First-principles data

compound, system, theory, remark, result
clean Si(111)-(2×2) with adatoms, "reaction SiH3CH3(g) → SiH2CH3* + H* (dissociative adsorption; SiH2CH3 goes to the Si rest atom and H to the Si adatom) at an adatom and the nearest rest atom (bare Si and bare Si), 1.54 nm² simulation cell", transition-state theory on r2SCAN+rVV10, this method missed its lab check on barriers, "log10 of the rate in s⁻¹ per unoccupied site for gas-phase reactant at 1 Torr crossing the barrier at 400 °C -1.2; log10 of the rate in s⁻¹ per unoccupied site for gas-phase reactant at 1 Torr crossing the barrier at 600 °C -0.3; log10 of the rate in s⁻¹ per unoccupied site for gas-phase reactant at 1 Torr crossing the barrier at 800 °C 0.2; log10 of the rate in s⁻¹ per unoccupied site for gas-phase reactant at 1 Torr crossing the barrier at 1000 °C 0.7; base-10 logarithm of the rate constant (s⁻¹) at 400 °C, with the adsorbed state as the initial state 6.4; base-10 logarithm of the rate constant (s⁻¹) at 600 °C, with the adsorbed state as the initial state 7.6"
SiO2(101) surface in the α-cristobalite phase with a silanol number of 4.9 OH/nm² (single silanols), "etch step (*O)3SiCl + H2O(g) → (*O)3Si(OH) + HCl(g) (H2O replacing Cl), lateral cell size: 1.63 nm²", transition-state theory on r2SCAN+rVV10, this method missed its lab check on barriers; a higher saddle may lie on the way, "log10 of the forward rate per vacant site (s⁻¹) from the gas at a reactant partial pressure of 1 Torr and 250 °C -1.5; log10 of the forward rate per vacant site (s⁻¹) from the gas at a reactant partial pressure of 1 Torr and 600 °C -0.2; log10 of the forward rate constant (s⁻¹) at 25 °C, starting from the adsorbed reactant -4.7; log10 of the forward rate constant (s⁻¹) at 250 °C, starting from the adsorbed reactant 2.5; log10 of the forward rate constant (s⁻¹) at 600 °C, starting from the adsorbed reactant 6.3"